{"formula": "NbRhAl2", "sg": "Cmmm", "xc": "PET-OMat-S (machine-learned potential)", "bulk modulus B [GPa]": 161}
{"formula": "Ni₃PtGe₄", "sg": "Pm", "xc": "GGA-PBEsol", "bulk modulus B [GPa]": 157}
{"formula": "MoV₃", "sg": "Cmcm", "xc": "PET-OMat-S (machine-learned potential)", "bulk modulus B [GPa]": 191}
{"formula": "SnLaMg₂Ge", "sg": "I4mm", "xc": "r2SCAN meta-GGA", "bulk modulus B [GPa]": 58}